DFT results

Within HSE06 hybrid DFT, neutral Li in an interstitial position (Li<sub>i</sub>) in cubic TlMnCl<sub>3</sub> (supercell size: 30 atoms) is found to have a theoretical widest gap near the Fermi level of 3.872 eV, a theoretical gap between filled and empty levels of 0.499 eV, a net spin moment of the cell of 1 μB and a largest spin moment on one atom of 4.556 μB.

Within GGA-PBEsol, hexagonal In2 La6 Sb1 (P-62m, #189) is found to have an elastic constant C33 of 41.94 GPa, an elastic constant C44 of 14.23 GPa, a Poisson's ratio (Hill average) of 0.392, a longitudinal speed of sound in a polycrystal of 2.917 km/s, a transverse speed of sound in a polycrystal of 1.228 km/s and an elastic Debye temperature of 130.3 K.

A neutral O interstitial in Ac2MnO2Se2 (P-1) (28-atom cell) was studied in r2SCAN+rVV10, where its net spin moment of the cell equals 0.000 μB and its largest spin moment on one atom equals 4.148 μB.

CaNiO3 (R-3c) was studied in GGA-PBEsol (remark: without LO-TO splitting), where its top optical phonon equals 638 cm-1.

A neutral Pb-on-Pd antisite defect (Pb<sub>Pd</sub>) in cubic Cl6 Cs2 Pb1 Pd1 (Fm-3m, #225) (40-atom supercell, referenced to the pure elements) was studied in GGA-PBEsol, where its defect formation energy equals -1.38 eV.

trigonal Fe1 Pd1 Te2 (P-3m1, #164) was studied in PET-OMat-S (machine-learned potential), where its lowest optical phonon at the zone centre (negative if imaginary) equals 70.95 cm⁻¹.

Within r2SCAN+D4, B incorporated on the Si sublattice (B<sub>Si</sub>) in orthorhombic O5 Si1 Zn2 (Imm2, #44) (substitution level 1/4) is found to have a substitution energy of 3.46 eV.

Within HSE06 hybrid DFT, rhombohedral Bi2 Cs2 Hg1 Rb2 (R-3m, #166) is found to have a theoretical widest gap near the Fermi level of 0.841 eV and a theoretical gap between filled and empty levels of 0.841 eV.

monoclinic Co3 Ni2 Pt4 (C2/m, #12) was studied in HISS, where its density of states within about 0.2 eV of the Fermi level equals 0.249 states/eV per atom, its spin polarisation near the Fermi level equals -19.48 % and its largest spin moment on one atom equals 2.484 μB.

A neutral native Ti interstitial (Ti<sub>i</sub>) in tetragonal Mg1 O8 Ti4 (I-4m2, #119) (26-atom supercell, referenced to the pure elements) was studied in vdW-DF2 (remark: doubtful: it includes the strain energy of another functional's geometry), where its defect formation energy equals -1.12 eV.

Within BLYP, Pt2GeSn (Pmmn) (remark: doubtful: it includes the strain energy of another functional's geometry) is found to have an energy of formation of -0.37 eV/atom.

Within PBEsol+DMFT, a 2D sheet of monoclinic Mn1 S4 Ti1 (P2/m, #10) (layer count 2) is found to have a largest lasting moment of a d shell in the paramagnet of 2.934 μB and a largest instantaneous moment of a d shell of 3.202 μB.

A neutral In vacancy (V<sub>In</sub>) (site 1 of 3) in orthorhombic Au4 In5 Sn3 (Fmm2, #42) (supercell size: 24 atoms) was studied in r2SCAN meta-GGA, where its density of states within about 0.4 eV of the Fermi level equals 0.344 states/eV per atom.

tetragonal Mn1 Ti2 V2 (I4/mmm, #139) was studied in MACE-MPA-0 (machine-learned potential), where its elastic constant C44 equals 27.43 GPa and its Poisson's ratio (Hill average) equals 0.359.

Within r2SCAN meta-GGA, Mn substituting for Cu (site 2 of 2) in CaMg6Cu6 (C2/m) (1 in 12) is found to have a density of states within about 0.4 eV of the Fermi level of 0.419 states/eV per atom, a spin polarisation near the Fermi level of -6.45 %, a net spin moment of the cell of 3.701 μB and a largest spin moment on one atom of 4.014 μB.

Pd4CdGa (P1) was studied in optPBE-vdW (remark: doubtful: it includes the strain energy of another functional's geometry), where its energy of mixing from Pd2Cd and Pd2Ga in the C2/m structure equals 5.064 meV/atom.

Within HSE06 hybrid DFT, Tl substituting for In in Rb2NaInI4 (P2/m) (1 in 4) is found to have a lattice constant a of 8.722 Å, a lattice constant b of 5.026 Å, a lattice constant c of 8.755 Å, a mean distance from the doped site to its 6 nearest neighbours of 3.526 Å and a change in volume per atom of 0.154 %.

A neutral As vacancy (V<sub>As</sub>) (site 1 of 2) in monoclinic As2 Ga6 P3 Sb1 (Cm, #8) (36-atom supercell, referenced to the pure elements) was studied in HSE06 hybrid DFT (remark: doubtful: it includes the strain energy of another functional's geometry), where its defect formation energy equals 3.25 eV.

A (11-20)-oriented surface of rhombohedral ordered Hf<sub>0.5</sub>Ti<sub>0.5</sub>NiSi (R3m, #160) (film 7.9 angstroms in thickness) was studied in r2SCAN meta-GGA, where its theoretical band gap equals 0.16 eV.

monoclinic Pb3 Se1 Te2 (C2/c, #15) was studied in GGA-PBEsol, where its volume equals 31.7 Å³/atom.

monoclinic Co3 Ge2 Si2 (Cm, #8) was studied in SG4, where its theoretical band gap equals 0.00 eV.

Ir incorporated on the Ti sublattice (Ir<sub>Ti</sub>) in pseudobrookite MgTi<sub>2</sub>O<sub>5</sub> (substitution level 1/12) was studied in GGA-PBEsol, where its substitution energy equals 8.47 eV.

Within PET-OMat-S (machine-learned potential), tetragonal Al5 Co3 Ru2 (P4/mmm, #123) is found to have a volume of 12.5 Å³/atom.

A neutral Cs vacancy (V<sub>Cs</sub>) in monoclinic Ag1 Au2 Cs1 Se2 (C2/m, #12) (36-atom supercell, referenced to the pure elements) was studied in GGA-PBEsol, where its defect formation energy equals 3.14 eV.

Within HSE06 hybrid DFT, Tl16AlGa (C2/m) is found to have a theoretical band gap of 0.00 eV.

The (110) surface of SrGeF6 (Fm-3m) (14.9 Å film) was studied in r2SCAN+SOC, where its ionization energy equals 8.27 eV.

The (010) surface of BaV2O6 (C2/m) (5.6 Å film) was studied in HSE06 hybrid DFT, where its ionization energy equals 8.17 eV.

Within r2SCAN meta-GGA, ScIrGa (Pnma) is found to have a density of states within about 0.4 eV of the Fermi level of 0.502 states/eV per atom.

Within rigid-ion Morse (force field), a (100)-oriented surface of perovskite ZnGeO<sub>3</sub> (Pnma, #62) (film 10.1 angstroms in thickness) is found to have a surface energy of 1.68 J/m2.

Within HSE06 hybrid DFT, a (11-20)-oriented surface of trigonal As1 Ba1 Sb1 (P3m1, #156) (film 12.0 angstroms in thickness) is found to have a density of states within about 0.2 eV of the Fermi level of 0.243 states/eV per atom.

The (110) surface of LaYAuZn (P4mm) (7.7 Å film) was studied in GGA-PBEsol, where its surface energy equals 1.03 J/m2.

monoclinic C4 Mo1 Si3 (Cm, #8) was studied in r2SCAN meta-GGA, where its energy of formation equals 0.07 eV/atom.